Crystal  Symmetry  Theory  Result
Sc6AgAl2  P42/mnm  r2SCAN  Fermi-level density of states 0.87 per eV per atom
BiNdNa2S4  P2/m, #10  r2SCAN  volume 24 Å^3/atom
Sr3CoON2  P4/mmm  HSE06  computed Eg (direct) 2.38 eV
Ba2SrIr  Immm  r2SCAN+rVV10  average Bader volume of Ba 42.4 Å³; average Bader volume of Sr 47.2 Å³; average Bader volume of Ir 49.0 Å³
Al4RhFe3  P4/mmm, #123  r2SCAN  volume 13 Å^3/atom
SnPbCa4  P4/mmm, #123  r2SCAN  Sn 5p electron count per atom (filled states) 4.6; occupied Sn 5p band center relative to the valence band maximum -0.66 eV
Cr2GaTlO8  P-3m1, #164  HSE06  computed VBM–CBM gap 3.9 eV
PdCoLaSi2  I-4m2, #119  r2SCAN  magnetization M 0.0 μ_B/atom
Bi2Rh2VY  Pmn2_1, #31  r2SCAN  average Bader volume of Y 15.8 Å³; average Bader volume of V 12.6 Å³; average Bader volume of Rh 22.6 Å³; average Bader volume of Bi 28.4 Å³
Fe4NbZr  F-43m, #216  r2SCAN  Zr 4d partial density of states at the Fermi level per eV per Zr atom 0.76; Nb 4d partial density of states at the Fermi level per eV per Nb atom 1.43; Fe 3d partial density of states at the Fermi level per eV per Fe atom 0.56
ScAsSe  I4/mmm, #139  r2SCAN  average interband contribution to Im(ε) in the 800–2500 nm range 8.8
Zn4YSr  P6/mmm, #191  r2SCAN  interband contribution to ε2 at 0.5 eV 27; interband contribution to ε2 at 0.75 eV 31; interband contribution to ε2 at 1 eV 27; interband contribution to ε2 at 1.25 eV 20; interband contribution to ε2 at 1.5 eV 23; interband contribution to ε2 at 2 eV 12